Within r²SCAN+rVV10 on rescaled rev-vdW-DF2 geometries, substitutional W at a lattice site 4.6 Å below the stepped Ir(211) surface (remark: the same calculation in rev-vdW-DF2 missed its lab check on pure metals) is found to have a substitution energy (W taken from solid W, Ir returned to solid Ir) of -1.08 eV. Within r²SCAN+rVV10 on rescaled rev-vdW-DF2 geometries, one I-for-Si substitution 3.1 Å deep in C54-type TiSi₂(111) with Si termination (shortest axis a, longest axis c) (remark: the same calculation in rev-vdW-DF2 missed its lab check on pure metals; the clean surface is partly reconstructed) is found to have a substitution energy (I taken from gaseous HI minus ½ H2, Si returned to solid Si) of 2.80 eV and a segregation energy (from the like site 4.4 Å deep, negative if this site is favored) of 0.00 eV. one Al atom filling a monovacancy 4.4 Å beneath the Mo(110) surface was studied in rev-vdW-DF2 (remark: this method missed its lab check on pure metals), where its substitution energy (Al taken from solid Al, Mo returned to solid Mo) equals -0.55 eV. Within RPBE on rescaled rev-vdW-DF2 geometries, the (112) slab of tetragonal MoSi₂ with one Ge atom substituted at the Mo site 5.0 Å below its Si-terminated surface (remark: the same calculation in rev-vdW-DF2 missed its lab check on pure metals) is found to have a substitution energy (Ge taken from solid Ge, Mo returned to solid Mo) of 4.43 eV.